Compound	Space group	Theory	Film extinction coefficient at 365 nm	Real part of the film's complex refractive index at 365 nm
TaRu2	Pnma	r2SCAN+rVV10, with independent particles	3.58	3.75
Tm5Hg2Te2	Cmce	r2SCAN, with independent particles	1.43	2.40
Y3VO6	R-3	r2SCAN+U with the gap of HSE06, with independent particles	0.03	2.01
Ti6Ir7Ga16	Fm-3m	r2SCAN, with independent particles	2.03	2.37
LiYB	Cmcm	r2SCAN, with independent particles	1.67	1.58
Mg3Pd4Au	Pmmm	r2SCAN, with independent particles	2.33	1.52
Y2MgPd3	P4/mmm	r2SCAN, with independent particles	1.74	1.93
Ba3Mg4Sn4	Immm	r2SCAN, with independent particles	3.04	1.83
half-Heusler GdPdBi	-	r2SCAN with the gap of HSE06, with independent particles	2.09	3.08
Ca2Pt6Si	C2/m	r2SCAN, with independent particles	2.68	2.05
Gd2Mo4O15	P-1	r2SCAN+U with the gap of HSE06, with independent particles	0.00	2.27
2H-NbSe2	P63/mmc	r2SCAN, with independent particles	1.11	3.27
Hf4GaN2	P63/mmc	r2SCAN, with independent particles	2.42	2.31
La3B2N4	Immm	r2SCAN+rVV10, with independent particles	0.81	2.68
Co2MnGe	Fm-3m	r2SCAN, with independent particles	3.72	2.87
MgMnTiO4	P4322	r2SCAN+U with the gap of HSE06, with independent particles	0.37	2.39